Computed values

crystal & symmetry & system & method & remark & A$_{iso}$(¹⁷⁷Hf) [MHz] & ¹⁷⁷Hf anisotropic hyperfine parameter b (A∥ = a + 2b) [MHz] \\
\hline
monoclinic hafnium(IV) oxide & P2$_1$/c, No. 14 & Mg$_{\mathrm{Hf}}$-Nb$_{\mathrm{Hf}}$ complex, charge -2, spin 1/2, about C1 symmetry, nucleus: Hf with 7 O at 2.06 to 2.27 Å, 3.28 Å from the atom with the most spin & DD-PBE0 on HSE06 geometries & hardly checked against measurements for such a metal; the isotropic part lacks core polarization & 9.89 & 0.27 \\